DFT results

Compound	Space group	Case	Functional	Remark	Result
NiPtSi₂	P2₁/m	-	linear response in r2SCAN	-	electron-phonon coupling constant λ (r2SCAN) 0.43
SmAu₄Al₆	I4/mmm	temperature: melting, phases: both	ab initio molecular dynamics (r2SCAN, at a learned potential's melting point)	-	AIMD crystal volume at the calculated melting temperature 19.94 Å³/atom
Nb₂B	I4/mcm	-	r²SCAN	-	G 155.6 GPa; modulus of elasticity 381 GPa
CrBi₃As	P1	-	r2SCAN+rVV10	the magnetic order is undecided	max. atomic moment 2.95 Bohr magnetons; volume magnetization μ_0M 0.00 T; spin polarization ratio at the Fermi energy (absolute value) 5 %; energy of the lowest non-ferromagnetic order relative to the ferromagnetic state -63 meV per magnetic atom
Ta₆AlBi	F4₁32	-	r²SCAN	-	E_f 0.0 eV per atom
Pd₃InAs₃	Pm	-	r2SCAN+rVV10	-	net magnetic moment μ 0.0 μB/atom
Zr6Si	Pbcm	-	r²SCAN	-	average volume per atom 22 Å³/atom
NaBa2BrO6	Fm-3m	-	r²SCAN	-	calculated E_g 1.5 eV